vapor-phase elimination of atomic F from SiFClI2 to give SiClI2 by PBE0-D3(BJ)//ωB97X-D3(BJ) (remark: not checked against measurements) -> bond dissociation energy at 0 K 6.02 eV